With HSE06 hybrid DFT, we obtain for BaCaHfTiO6 (I-4) a calculated E_gap of 4.43 eV.

Calculations on orthorhombic WMoCu3Al3 (Pmm2) (+0.8% uniaxial strain along [100]) with DFT (PBE) yield a cell parameter a of 3.729 Å, a unit-cell parameter b of 3.684 Å, a unit-cell parameter c of 8.215 Å, a mass per unit volume of 8.113 g/cm³, a mean nearest-neighbour distance of 2.621 Å and a shortest center-to-vertex distance in the Al coordination polyhedron of 2.621 Å.

Calculations on perovskite-type RbNbO3 (Amm2) (+2.4% uniaxial strain along [001], other dimensions held) with DFT (PBEsol) yield an elastic strain energy of 3.361 meV per atom and a longitudinal stress in uniaxial tension (+) or compression (−) of 3.554 GPa.

Calculations on SnGe7 (P3m1) with DFT (PBE) yield a second-order elastic constant C44 of 32.54 GPa.

With DFT (PBE), we obtain for tetragonal hafnium(IV) oxide (P42/nmc) a static dielectric constant κ of 135.3. Measurements on HfO2 (phase not stated) find a static permittivity of 25 (298 K).

Calculations on GaInSb2 (P3m1) with DFT-LDA yield a formation energy from the elements of -0.07 eV per atom.

Calculations on 19H-carborundum with HSE06 hybrid DFT yield a calculated E_gap of 2.87 eV. As measured, SiC (phase not stated) has a band gap of 2.3 eV (298 K, one of two polymorphs).

With HSE06 hybrid DFT, we obtain for Cu2O (Pn-3m) (at 4 GPa) a calculated E_gap of 2.14 eV. As measured, Cu2O (Pn-3m) at ambient pressure has a band gap of 2.1 eV (298 K).